Calculated properties

| Formula | Case | Theory | Remark | Thermochemical threshold at 0 K [eV] |
|---|---|---|---|---|
| the gas-phase dissociative electron attachment e⁻ + Si3H8 → Si2H5⁻ + SiH3 | - | ωB97M-V//ωB97X-D3(BJ) | not checked against measurements | 1.35 |
| gas-phase EI fragmentation pathway GaF2 + e⁻ → GaF + F⁺ + 2e⁻ | - | B2GP-PLYP-D3(BJ)//ωB97X-D3(BJ) | not checked against measurements | 20.29 |
| the gas-phase ion-pair formation e⁻ + C2F3Cl → CF2CCl⁺ + F⁻ + e⁻ | parent molecule: chlorotrifluoroethylene | r²SCAN-D4//ωB97X-D3(BJ) | not checked against measurements; a ground state's spin is unsure | 11.10 |
| gas-phase ion-pair formation e⁻ + SiEtCl → SiCl⁻ + C2H5⁺ + e⁻ | - | B2GP-PLYP-D3(BJ)//ωB97X-D3(BJ) | not checked against measurements | 9.81 |